We ran r2SCAN on ZrO2:Sn (Pca2₁, Sn on 6.25% of cation sites) (0 GPa, Zr30Sn2O64 quasirandom supercell, single configuration, single domain, 1-axis on the long axis, 3-axis on the polarization vector as defined from cubic fluorite) (remark: not checked against measurements) and found that its stiffness tensor element c11 is 292 GPa, its stiffness tensor element c22 is 374 GPa, its stiffness tensor element c33 is 365 GPa, its stiffness tensor element c23 is 114 GPa, its stiffness tensor element c13 is 70 GPa and its stiffness tensor element c12 is 107 GPa.

When an O atom (bonded to 2 In and 1 Ga; 3.45 Å from the defect) at an O vacancy holding one H (charge +1; as H on metal; the missing O was bonded to 2 In and 1 Ga; nearest metals Ga at 2.0 Å, In at 2.1 Å, In at 2.7 Å, Ga at 3.0 Å and Zn at 3.3 Å) in low-density amorphous InGaZnO4 (5.53 g/cm³) is calculated with r2SCAN (remark: not checked against measurements; a learned potential made the glass; without the cell's charged background, about 0.2 eV higher per unit of positive charge; with the core hole its sign may differ), the initial-state oxygen 1s core-electron binding energy minus its mean value in the film without defects is -0.51 eV and the O 1s binding energy shift in the initial-state approximation, relative to the same atom without the defect is 0.00 eV.